Calculated properties

Within r²SCAN, AgAlP2O7 in No. 14 is found to have an elastic stiffness C46 of -2.9 GPa. Ca2MgFe(CO3)4 in No. 2 was studied in r2SCAN+U, where its elastic stiffness C24 equals 24.9 GPa, its elastic stiffness C25 equals -5.3 GPa, its elastic stiffness C26 equals -9.1 GPa, its elastic stiffness C34 equals 19.8 GPa, its elastic stiffness C35 equals 24.0 GPa and its elastic stiffness C36 equals -7.1 GPa.